Computed values

- amorphous In-Zn oxide (In:Zn = 1:1), O atom (neighbours Zn at 1.93 Å (which has 4 O), Zn at 1.96 Å (4 O), Zn at 2.01 Å (4 O), In at 2.22 Å (6 O)), defect-free, quenched sample 3, 1 eV broadening, energy scale calibrated to ZnO's measured peak: r²SCAN with a full core hole (remark: not checked against measurements; a learned potential made the glass) peak cross-section of the O K-edge absorption (1st of 2 peaks) 0.92 Mb, peak cross-section of the O K-edge absorption (2nd of 2 peaks) 1.03 Mb
- gaseous PFBr⁺, singlet, cation of: bromofluorophosphorus: ωB97X-D3(BJ) Hirshfeld charge on the P atom 0.68 e, Hirshfeld charge on the F atom 0.00 e, Hirshfeld charge on the Br atom 0.32 e
- bare copper(111), reaction SiH3(NSi2H6) → SiH3* + NSi2H6*, 0.88 nm² supercell: r²SCAN+rVV10 Si-N distance at the transition state (a bond that the reaction breaks) 2.51 Å, lower bound on the transition state's imaginary frequency 244 cm-1
- Gd-substituted Pbca ZrO2 (antipolar orthorhombic), Gd/(all cations) = 18.8%, compensating O vacancy site fraction = 4.69%, fully relaxed, single Zr26Gd6O61 SQS: r²SCAN+rVV10 (remark: not checked against measurements; the antipolar phase is strongly distorted; a more distorted form of the stress-free antipolar phase is lower; 4f levels left out) computed band gap (counting any defect levels) 3.9 eV
- Mg/O co-substituted wurtzite GaN (4.17% of cation sites Mg, 4.17% of anion sites O), no applied stress, one quasirandom Ga46Mg2N46O2 supercell, single-domain homogeneous reversal by way of the h-BN-type structure: DFT-LDA (remark: not checked against measurements) switching barrier 442.0 meV per formula unit, energy of the reversed state relative to the start, with the dopants left in place 0.4 meV per formula unit
- amorphous HfO2 with 6.7 OH per nm², tricarbonyl(trimethylenemethane)ruthenium adsorbed on a full inhibitor layer of 3-hexyne (bound by hexyne + H* → C6H11*; 2.5 per nm²), 1.19 nm² cell: optB88-vdW//r²SCAN+rVV10 (remark: not checked against measurements; one patch of a glass that a learned potential made) molecular adsorption energy (negative if bound) -0.79 eV
- the aqueous cleavage of the Si-N bond of Si(NH2)3-NHSi(OH)3 (a cluster model of silicon nitride) by HF with H3O⁺, 3 further explicit waters, etchant at 1 mol/L, its parts already together, associative path: PBE0-D3(BJ)/SMD//B3LYP-D4 (remark: this method missed its lab check; the change with temperature is unreliable; probably overstates the barrier, as another protonated group would leave first; another path, with a much lower barrier, may be taken instead; ωB97M-V's Si-N barriers are far below those from measured etch rates) log10 of the Eyring rate per bond in s⁻¹ (80 °C, 1 mol/L of preassociated etchant) 2.7
- cubic columbium (Im-3m), point defect S_i: PBEsol + defect scattering theory residual resistivity in the dilute limit 7.31 μΩ cm per at.%
- face-centered cubic iridium, point defect B_i, in the most stable geometry along its diffusion pathway: GGA-PBEsol (remark: this method missed its lab check) relaxation volume 8.6 Å³
- free-standing (100) slab of tetragonal (P42/nmc) ZrO2 with 8 cation layers, planes indexed in a 3.6 × 3.6 × 5.2 Å lattice, strained by +1.5% along both in-plane axes, bare surfaces: one-shot HSE06 on r²SCAN+rVV10 orbitals and geometries (remark: this method missed its lab check; it may have no barrier to the lower form; only metastable; the k-mesh can miss a band edge) ionisation energy (from the bulk band edge, mean of both faces) 7.70 eV
- gas-phase dissociative electron attachment e⁻ + SnMe(OMe)3 → SnMe(OMe)2 + OCH3⁻: ωB97M-V//ωB97X-D3(BJ) (remark: not checked against measurements) thermochemical threshold energy at 0 K 1.80 eV
- amorphous Si3N4 with areal densities of 4.3 × 10¹⁴ NH2/cm² and 4.3 × 10¹⁴ NH/cm², C atom (bonded to H, 2 C and Zr; one of 5 alike) of intact adsorbed ZrCp(NMe2)3, 0.86 nm⁻² coverage: PBEsol ΔSCF on r²SCAN+rVV10 geometries (remark: its lab check passed, but had no case like this; one small patch, and a learned potential made the glass; the surface is metastable, as it has a lower form; partly dissociated, with a bond stretched by over 18%; a bond of the surface opens) core-level C 1s binding energy (from the vacuum level of the adsorbate-free surface, calibrated to one measured line) 289.58 eV